Calculated properties

Task: estimate the HSE06 hybrid DFT result for AgPb5Br12 (C2/m).
Answer: computed band gap with spin-orbit coupling 0.96 eV

Task: estimate the r2SCAN meta-GGA result for VW₄Cr intermetallic (P4/mmm).
Answer: computed band gap with spin-orbit coupling 0.00 eV

Task: estimate the HSE06 hybrid DFT result for La3Zr2TaN6 (C2/m).
Answer: computed band gap with spin-orbit coupling 0.00 eV

Q: What does HSE06 hybrid DFT give for Ba2AuZrS5 (Cmc21)?
A: The computed band gap with spin-orbit coupling is 0.00 eV.

Q: What does r²SCAN+rVV10 give for As1 Sb2 Te1 Y4 (P2/m)?
A: The computed band gap with spin-orbit coupling is 0.00 eV.

Task: estimate the r2SCAN meta-GGA result for Y₃Ni₈Sn intermetallic (R3m).
Answer: computed band gap with spin-orbit coupling 0.00 eV

Task: estimate the r2SCAN meta-GGA result for Lu₃Pt₄ intermetallic (R3̄).
Answer: computed band gap with spin-orbit coupling 0.00 eV

Task: estimate the r2SCAN meta-GGA result for Mg₁₆Al₁₂Sn intermetallic (Cm).
Answer: computed band gap with spin-orbit coupling 0.00 eV